Simulation summary

HSE06-D3(BJ)//r²SCAN+rVV10 run on H-covered Si(110), reaction GeCl4(g) + H* → GeCl3* + HCl(g) (exchange with a surface group; the two bonds swap partners) at a surface Si atom, 1.25 nm² cell (remark: not checked against measurements) finished: E_ads before reaction (negative = bound) = -0.44 eV, net energy change from isolated reactants to isolated products = -0.20 eV, reaction energy ΔE_r before product desorption, referenced to the separated reactants = -0.46 eV, E_des of the gas-phase product = 0.26 eV
HSE06-D3(BJ)//r²SCAN+rVV10 run on clean strained-Ge (001) surface (2×1, −3.0% in-plane strain), reaction SiH2Cl2(g) → SiHCl2* + H* (dissociative adsorption) at the two atoms of one dimer (bare Ge and bare Ge), surface supercell of 2.41 nm² (remark: not checked against measurements) finished: reactant adsorption energy (negative if bound) = -0.59 eV, ΔE_rxn from the separated reactants to the product = -1.91 eV
r²SCAN+rVV10 run on α-cristobalite SiO2(101) surface with a single-silanol density of 4.9 nm⁻², reaction O-H* + HfCp2Me2 → O-Hf(C5H5)2Me* + CH4 (first ligand exchange), surface supercell of 1.63 nm² (remark: not checked against measurements) finished: reactant adsorption energy (negative if bound) = -0.73 eV, E(separated products) − E(separated reactants) = -2.56 eV, energy of the adsorbed products relative to the separated reactants, before desorption = -2.74 eV, desorption energy of the gas-phase product = 0.18 eV
RPBE//r²SCAN+rVV10 run on hydroxylated α-Al2O3(0001) with 15.3 bridging OH/nm², reaction O-H* + MoCl5 → O-MoCl4* + HCl (first ligand exchange), surface supercell of 1.37 nm² (remark: not checked against measurements) finished: reactant adsorption energy (negative if bound) = 0.06 eV, E(separated products) − E(separated reactants) = -0.37 eV, E(separated products, best site found) − E(separated reactants) = -0.39 eV, energy of the adsorbed products relative to the separated reactants, before desorption = -0.29 eV, desorption energy of the gas-phase product = -0.08 eV
HSE06-D3(BJ)//r²SCAN+rVV10 with a ωB97M-V cluster correction run on dimerized Si0.5Ge0.5(100)-(2×1) with all dimer atoms singly capped by chlorine, etch step (*Ge)2(*SiCl)GeCl + Cl2(g) → (*Ge)2GeCl2 + *SiCl2 (Cl2 breaking the Ge-Si dimer bond), scission of the 2.47 Å bond at the Ge center initially coordinated by one Cl (2.16 Å), two Ge (2.44, 2.45 Å) and one Si (2.47 Å), 1.22 nm² cell (remark: not checked against measurements; one random arrangement of the alloy) finished: E_ads of the reactant (negative if bound) = -0.19 eV, reaction energy ΔE_r (product relative to isolated reactants) = -1.76 eV
r²SCAN+rVV10 run on H-covered 4H-SiC(0001) with bilayer steps, reaction CH3(g) + H* → CH4(g) (abstraction by a radical) at a surface C atom at a step's edge, 2.62 nm² cell (remark: not checked against measurements) finished: reactant adsorption energy (negative if bound) = -0.16 eV, E(separated products) − E(separated reactants) = -0.26 eV, energy of the adsorbed products relative to the separated reactants, before desorption = -0.40 eV, desorption energy of the gas-phase product = 0.14 eV
HSE06-D3(BJ)//r²SCAN+rVV10 run on F-terminated β-Ga2O3(010) (11.6 F/nm²), ligand transfer F* + SiHCl(CH3)2 → H* + SiFCl(CH3)2, which hands H to a top Ga atom (originally bonded to 3 F and 2 O), cell area 1.37 nm² (remark: not checked against measurements; the surface is metastable, as it has a lower form) finished: reactant adsorption energy before reaction (negative means binding) = -1.00 eV, energy of reaction between the separated reactants and the separated products = -0.59 eV, ΔE from separated reactants to adsorbed products, prior to desorption = -1.52 eV, desorption energy of the volatile product = 0.93 eV
HSE06-D3(BJ)//r²SCAN+rVV10 run on β-Si3N4(0001) bearing 6.0 NH2 groups and 6.0 NH groups per nm², reaction N-InMe2* + NH3 → N-InMe(NH2)* + CH4 (co-reactant's ligand exchange; following N-H* + InMe3 → N-InMe2* + CH4; the grafted In is bonded to one N and two NH2 of the surface), surface supercell of 1.50 nm² (remark: not checked against measurements) finished: reactant adsorption energy (negative if bound) = -0.40 eV, E(separated products) − E(separated reactants) = -0.49 eV, E(separated products, best site found) − E(separated reactants) = -0.63 eV, energy of the adsorbed products relative to the separated reactants, before desorption = -0.69 eV, desorption energy of the gas-phase product = 0.20 eV
r²SCAN+rVV10 run on clean (001)-oriented slab of monoclinic HfO2, etch step CHF3(g) → CHF2 (on 1 Hf and 1 O) + F (on 2 Hf) (CHF3 breaking its C-F bond), cell area 1.06 nm² (remark: not checked against measurements; the surface is metastable, as it has a lower form) finished: reactant adsorption energy before reaction (negative means binding) = -0.69 eV, ΔE from the separated reactants to the product = -3.31 eV
RPBE//r²SCAN+rVV10 run on bare Au(111), reaction SiMe3(NMe2) → SiMe3* + NMe2* (dissociative adsorption), 1.16 nm² cell (remark: not checked against measurements) finished: reactant adsorption energy (negative if bound) = 0.65 eV, ΔE_rxn from the separated reactants to the product, at the most favourable site found = 2.11 eV